Simulation summary

HSEsol predicts that monoclinic Ni3Ag2CuSn2 (Pm) has a calculated E_g of 0.0 eV.
hybrid DFT (HSE06) gives monoclinic Au3Ga3S3Te2Se (Cm) a calculated E_g of 0.0 eV.